Computed values

* CdSe (F4̄3m), in shear on (111) along [1-10], other stresses relaxed: HSE06 on r²SCAN geometries (remark: the same calculation in r2SCAN missed its lab check) theoretical strength in shear τth (estimated at the strain of the r²SCAN stress peak) 2.59 GPa
* hafnon (HfSiO₄), copper substitutional on hafnium, charge -2, spin 1/2, about C2v symmetry, nucleus: Si with 4 O at 1.61 to 1.64 Å, 3.58 Å from the atom with the most spin, mean of 2 alike: hybrid DFT (HSE06) (remark: the isotropic part lacks core polarization) ²⁹Si Fermi contact term -6.32 MHz, axial spin-dipolar term b of the ²⁹Si A-tensor (A∥ = a_iso + 2b) -0.94 MHz
* Sn interstitial in hydrogenated amorphous silicon carbonitride (a-SiCN:H, 21 at.% H), charge 0, mean over cells' lowest sites: HSE06 on r²SCAN geometries (remark: not checked against measurements; the glass is a bond-switching model; the guest binds to a flaw of the glass in some cells; the glass settled further in some cells) solution energy relative to an isolated Sn atom -2.04 eV
* CH3CHOH adsorbed on Mo(110) precovered with 1.1 PhMe per nm², 1.75 nm² cell: RPBE//rev-vdW-DF2 (remark: the same calculation in rev-vdW-DF2 missed its lab check on clean surfaces) ΔE_form with CH₄, H₂O and H₂ gases as the energy reference 2.21 eV